First-principles data

Q: What does r²SCAN-D4/SMD//B3LYP-D4 give for the wet-etch step in which HF and H3O⁺ in water jointly break the Si-O bond of the SiO2 cluster model SiF3-OSiF3 (3 further explicit waters, etchant at 1 mol/L, its parts already together, associative path) (remark: this method missed its lab check; in ωB97M-V/SMD it lies below a neighboring minimum, so is no barrier from that side)?
A: The Gibbs energy of the first transition state relative to the separated reactants (Si-F forms and H transfer, 25 °C) is 26.4 kJ/mol and the Gibbs energy of the fourth transition state relative to the separated reactants (Si-O breaks, 25 °C) is 29.8 kJ/mol.